crystal & case & method & remark & distance between the copper solute and its closest ruthenium neighbor [Å] & distance between the copper solute and its closest tantalum neighbor [Å] & distance between the copper solute and its closest aluminum neighbor [Å] & Bader charge of the Cu solute [e] & Hirshfeld magnetic moment of the Cu solute [μ_B] & copper solute atomic volume from Voronoi analysis [Å3] \\
\hline
Cu on the Al site at the coincidence interface between RuAl(110) and Ta-terminated TaN(0001) in the WC structure & most stable site, one solute atom per 1.51 nm², matched at 6:10 surface cells, rotated by 24.7°, TaN strained by 1.6% and -0.5% & DFT (r2SCAN) & an idealized interface, with no sites tried inside the TaN & 2.55 & 2.64 & 2.90 & -0.17 & 0.00 & 14.5 \\